Simulation summary

The neutral N vacancy (next to 3 Ti and 3 Zr) in ZrTi2N3 (P-3m1, No. 164) (24-atom simulation cell) was studied in PBE+rVV10L, where its density of states within about 0.4 eV of the Fermi energy equals 0.427 states/eV per atom.

Within rev-vdW-DF2, TiSn2S3Se3 (P3m1) is found to have a density of states within about 0.4 eV of the Fermi energy of 0.174 states/eV per atom.

Pd at the Ag position (site 2 of 2) in Ag3Cu3Sn2 (Pmm2, No. 25) (biaxially strained by -0.75% in the ordered crystal's own (100) plane, 1 out of 12) was studied in r²SCAN, where its density of states within about 0.4 eV of the Fermi energy equals 0.248 states/eV per atom.

Co substituting for Ni (next to 1 Ag, 3 Cu, 6 Ni and 4 Sn) in Ni4AgCuSn2 (R-3m) (under +1.6% of biaxial strain in the (0001) plane ({111} on the underlying cubic axes), 25% Co) was studied in PW91, where its density of states within about 0.4 eV of the Fermi energy equals 0.734 states/eV per atom, its electron spin polarization in an energy window around EF equals -25.62 %, its net spin magnetic moment per cell equals 1.213 Bohr magnetons and its largest local spin magnetic moment μ_spin equals 0.984 Bohr magnetons.